Simulation summary

Calculations on Ni5Rh2Ga (P4/mmm) with r²SCAN yield an E_f of -0.13 eV atom⁻¹.

Calculations on Re4OsB2C2 (No. 194) with a learned potential, on a structure that the potential relaxed and DFT didn't yield a MLIP-relaxed volume (no DFT relaxation) of 10.61 Å³/atom, a ΔEf with both energy and relaxation from an ML potential instead of DFT of -0.091 eV atom⁻¹ and a ΔE_MLIP vs. competing phases (MLIP-relaxed, not DFT-relaxed) of 80 meV per atom.

With r²SCAN, we obtain for LiZr2Ta2C3O2 (No. 10) an E_f of -1.65 eV atom⁻¹.

Calculations on ScZrC (R3) with r²SCAN yield a theoretical density of 4.72 g/cc, an energy relative to competing phases of 21 meV per atom, a cohesive energy (E_coh) of 6.45 eV atom⁻¹ and a N(EF) of 0.42 per eV per atom.

Calculations on Al2GeSe4 (No. 166) with r²SCAN+rVV10 yield a theoretical density of 4.26 g/cc, an energy relative to competing phases of 83 meV per atom and a cohesive energy (E_coh) of 3.89 eV atom⁻¹.

With r²SCAN+U+rVV10, we obtain for Ca5CuO6(111) (No. 12) a surface energy γ of 1.07 J/m².

With r²SCAN, we obtain for Nb2VS4 (No. 58) a bulk modulus B0 of 102 GPa.

Calculations on Heusler Co2FeGe (No. 225) with r²SCAN yield a theoretical density of 8.84 g/cc, an energy relative to competing phases of -23 meV per atom, a cohesive energy (E_coh) of 4.69 eV atom⁻¹ and a N(EF) of 0.15 per eV per atom.

With r²SCAN+rVV10, against HSE06's band edges, we obtain for a nitrogen-for-oxygen substitution in HfOSe (No. 198) an EC − ED of 3.01 eV, a depth of the impurity acceptor level above the top of the valence band of 0.50 eV and a deepest defect level measured from the nearest band edge of 0.50 eV.

With r²SCAN, we obtain for La2AsN (No. 11) a net magnetization of 0.00 μB per atom.

With HSE06, we obtain for K2GdBr5 (Pnma) a calculated energy gap of 5.07 eV.

With r²SCAN, we obtain for Ag2BiCu4O8 (P2/c) a bulk modulus B0 of 83 GPa.

With r²SCAN, we obtain for interstitial H in HfAs2 (Pnma) a ΔM_tot of the cell on adding one H atom of 0.00 μB.

Calculations on a neutral vacancy on the oxygen sublattice in LaZn3AlTi3O12 (No. 148) (O-rich conditions) with r²SCAN yield an E_f of 5.65 eV.

With r²SCAN, we obtain for Hf15Ti47TaSi (No. 6) a net magnetization of 0.00 μB per atom.

With r²SCAN, we obtain for tetragonal PbTiO3 (No. 99) a net magnetization of 0.00 μB per atom.